Computed values

HgCu3Te2 [C2/m, No. 12] by r²SCAN+rVV10 → formation energy per atom -0.04 eV per atom
W2ZrO8 [P213, No. 198] by r²SCAN+rVV10 → formation energy per atom -2.65 eV per atom
NbTeSe [P21/m] by r²SCAN+rVV10 → formation energy per atom -0.73 eV per atom
ZnTiNb2O8 [C2/c] by HSE → formation energy per atom -2.67 eV per atom
AgKTeS3 [P21/c, No. 14] by r²SCAN+rVV10 → formation energy per atom -0.49 eV per atom
ordered Ba0.125Sr1.875In2O5 [P1, No. 1] by r²SCANh → formation energy per atom -2.35 eV per atom
Ba2LuB2O6Cl [P21/m, No. 11] by r²SCAN+rVV10 → formation energy per atom -3.24 eV per atom
wolframite-type MoMgO4 [P2/c, No. 13] by r²SCAN+U → formation energy per atom -2.40 eV per atom; vs measured: MoMgO4 (C2/m): formation enthalpy -1400.1 kJ/mol (298 K)